First-principles data

Calculations on TiSnS₂Se₂ [Cm] (-0.8% uniaxial strain parallel to [010]) with rVV10 yield a volume of 24 Å³ per atom.

Calculations on Sc₂Hf₅ZrN₈ [I4/mmm] (at p = 2 GPa) with vdW-DF3-opt2 yield a density of states within about 0.4 eV of the Fermi level of 0.286 states/eV per atom.